Computed values

When an O_P center in zinc-blende BP (F-43m, #216) is calculated with r2SCAN with HSE06 band edges (remark: a lower state may be missing; a charge may not be stable; this method missed its lab check), the E(0/1−) - E_VBM is 1.87 eV and the E_CBM - E(0/1−) is 0.09 eV.
When La on C's site in 3C-SiC (F-43m) is calculated with hybrid DFT (HSE06) (remark: a less sure level; less sure for a partly filled d or f shell; a charge may not be stable; an unsure finite-size correction; not checked against measurements), the E(5+/4+) - E_VBM is 0.04 eV and the E_CBM - E(5+/4+) is 2.19 eV.
We ran r2SCAN with HSE06 band edges + a hydrogenic model with r2SCAN's band mass on an Al_i center in α-Ga2O3 (R-3c, #167) (remark: a lower state may be missing; an unsure finite-size correction; the host's gap may be too narrow) and found that its E(3+/2+) - E_VBM is 4.48 eV and its E_CBM - E(3+/2+) is 0.16 eV.
We ran dielectric-dependent range-separated hybrid r2SCAN on Fe substitutional at the W site of freestanding single-layer 2H-WSe2 (remark: such values missed their lab check) and found that its E(1+/0) - E_VBM is 0.47 eV, its E_CBM - E(1+/0) is 2.11 eV, its Fermi-level position of the +1/0 charge-state transition, with the vacuum level as zero is -5.30 eV, its E(0/1−) - E_VBM is 1.54 eV, its E_CBM - E(0/1−) is 1.04 eV and its Fermi-level position of the 0/-1 charge-state transition, with the vacuum level as zero is -4.23 eV.
We ran DD-r2SCAN on a Br_O center in monoclinic HfO2 (on the O site with 3 Hf neighbours at a mean 2.08 Å, net spin 0 μB at charge +1 and 1 μB at charge 0) and found that its E(1+/0) - E_VBM is 5.74 eV and its E_CBM - E(1+/0) is 0.84 eV.
We ran DD-r2SCAN on a Rh_i center in β-Si3N4 (net spin 1 μB at charge 0 and 0 μB at charge -1) and found that its E(0/1−) - E_VBM is 4.67 eV and its E_CBM - E(0/1−) is 2.28 eV.
We ran rev-vdW-DF2 on N vacancy filled by OH in a freestanding h-BN monolayer (remark: one charge is never the lowest in HSE06 (negative U); such values missed their lab check) and found that its E(2+/1+) - E_VBM is -1.17 eV, its Fermi-level position of the +2/+1 charge-state transition, with the vacuum level as zero is -7.15 eV, its E(1+/0) - E_VBM is -0.54 eV and its Fermi-level position of the +1/0 charge-state transition, with the vacuum level as zero is -6.51 eV.
We ran DD-r2SCAN on N on O's site next to N on O's site in α-Al2O3 (R-3c) (in its lowest form at each charge) (remark: not checked against measurements) and found that its E(1+/0) - E_VBM is 3.37 eV, its pressure coefficient of the (+1/0) transition level relative to the valence band maximum is -10 meV/GPa and its pressure dependence of the (+1/0) level depth below E_C, d(E_C − E_T)/dP is 61 meV/GPa.